Calculated properties

Ba4SbBr5 [C2/m], (010) surface, 7.4 Å film by DFT-HSE06 -> ionization potential 3.40 eV
InGaSTe [P$\bar{3}$m1], ultrathin sheet, N = 2 layers by r²SCAN+D3(BJ) -> ionization potential 4.88 eV
CuGa$_{2}$AsSe$_{2}$ [Cmc2$_{1}$], (010) slab, t$_{film}$ = 3.4 Å by DFT-HSE06 -> ionization potential 5.76 eV
RbNbCl6 [R-3], (11-20) surface, 14.1 Å film by DFT-PBEsol -> ionization potential 7.45 eV
ordered Mg$_{0.5}$Zn$_{0.5}$O [Pna2$_{1}$], (100) slab, t$_{film}$ = 11.3 Å by BEEF-vdW -> ionization potential 5.80 eV
PtSeTe [P-3m1], sheet, 1 layer by DFT-r2SCAN -> ionization potential 5.14 eV
Ba$_{2}$MgO$_{3}$ [C2/c], (001) slab, t$_{film}$ = 6.2 Å by DFT-r2SCAN -> ionization potential 4.24 eV
Bi2Te3 [R3m], sheet, 2 layers by HSE06+D3 -> ionization potential 5.42 eV [experiment: Bi2Te3 (R-3m): ionisation energy 5.3 eV (photoemission threshold)]
In$_{2}$GeTe [I$\bar{4}$2d], (110) slab, t$_{film}$ = 6.8 Å by DFT-HSE06 -> ionization potential 4.95 eV
IrBiO$_{4}$, slab cut parallel to the (001) plane, ≈7-Å-thick layer with the outermost Bi substituted by P, indices in the ordered crystal's lattice basis by DFT-PBEsol -> ionization potential 7.04 eV
Ba2InO3Cl [P4/nmm], (100) surface, 8.4 Å film by vdW-DF -> ionization potential 4.64 eV
ordered Cs$_{0.2}$Rb$_{0.8}$F [C2/m], (010) slab, t$_{film}$ = 6.0 Å by DFT (LDA) -> ionization potential 4.78 eV
ZrS$_{2}$I$_{2}$, ultrathin sheet by DFT-r2SCAN -> ionization potential 6.38 eV
alpha-sodium metavanadate [C2/c], (110) slab, t$_{film}$ = 13.8 Å by DFT-r2SCAN -> ionization potential 7.22 eV
SrMg$_{5}$P$_{4}$ [P$\bar{3}$m1], (11$\bar{2}$0) slab, t$_{film}$ = 4.2 Å by r²SCAN+D3(BJ)-ATM -> ionization potential 4.47 eV
ordered GeS$_{0.25}$Se$_{0.75}$, tellurium-on-selenium substitution (Te$_\text{Se}$) (site 1 of 2) in a sheet, 16.7% Te doping by DFT-HSE06 -> ionization potential 4.40 eV
(1 0 0) ordered In0.25Ga0.25Al0.5P surface [I-42m], 13.9 Å thick layer by HSE12 -> ionization potential 5.97 eV
SnSSe, neutral sulfur-on-selenium antisite (S$_\text{Se}$) in a sheet, 24-atom supercell by MS0 -> ionization potential 6.67 eV
HfO$_{2}$ (hafnium oxide) [Pmn2$_{1}$], (100) slab, t$_{film}$ = 8.5 Å by DFT-r2SCAN -> ionization potential 5.47 eV
BaCuBi [I4$_{1}$md], (110) slab, t$_{film}$ = 5.0 Å by DFT-HSE06 -> ionization potential 3.70 eV
HfTe$_{5}$ (hafnium pentatelluride), ultrathin sheet by TASK (remark: doubtful) -> ionization potential 4.89 eV
CaPb2O2Cl2, In substituting for Pb in a sheet, 1 in 10 by DFT (LDA) (remark: doubtful) -> ionization potential 5.36 eV
NaAg$_{2}$Cl$_{3}$ [I4/mmm], (100) slab, t$_{film}$ = 7.8 Å by DFT-PBEsol -> ionization potential 5.28 eV
trigonal Na$_{3}$InCl$_{6}$, (0001) slab, t$_{film}$ = 12.4 Å by DFT-PBEsol -> ionization potential 8.26 eV
InGa$_{2}$As$_{2}$Sb [I$\bar{4}$m2], (100) slab, t$_{film}$ = 6.3 Å by DFT-r2SCAN -> ionization potential 4.86 eV
GaAlSeS [P3m1], sheet, 4 layers by HSE06+D3 (remark: doubtful) -> ionization potential 4.40 eV
BeHgS$_{2}$ [Pmn2$_{1}$], (100) slab, t$_{film}$ = 3.7 Å by DFT-r2SCAN -> ionization potential 6.57 eV
H$_{3}$OBr, neutral oxygen vacancy (V$_\text{O}$) in a sheet, 35-atom supercell by DFT-HSE06 (remark: doubtful) -> ionization potential 8.07 eV
InAl$_{2}$Sb$_{3}$ [Cc], (010) slab, t$_{film}$ = 6.7 Å by HLE17 -> ionization potential 5.91 eV
Pt$_{3}$TiTeSe$_{7}$ [Cm], ultrathin sheet, 1 ML by optB88-vdW (remark: doubtful) -> ionization potential 5.52 eV
NpBr$_{3}$ (neptunium tribromide) [P6$_{3}$/m], (0001) slab, t$_{film}$ = 6.5 Å by DFT-HSE06 (remark: doubtful) -> ionization potential 6.32 eV
In2AlNP2 [Imm2], (010) surface, 9.8 Å film by DFT (LDA) -> ionization potential 4.75 eV